Calculated properties

- Hg1 S1 Se1 Zn1 (Pmm2, #25): DFT (r2SCAN) lattice parameter a 4.036 Å, b-axis length 4.094 Å, unit-cell edge length c 5.875 Å
- B1 In1 P2 (R3m, #160), (11-20)-oriented surface, 3.6 Å slab: DFT (PBEsol) mean NN distance 2.036 Å, separation of the film's two opposite outermost atomic planes 2.686 Å, shortest nearest-neighbor distance 1.864 Å
- Ge1 Pd2 Si1 (Pmc21, #26), (010)-oriented surface, 18.5 Å slab: DFT (r2SCAN) γ_surf 1.6 J/m²
- W, (110) film, about 11 Å thick, with Ag for the outermost W: DFT (PBEsol) calculated bandgap 0.0 eV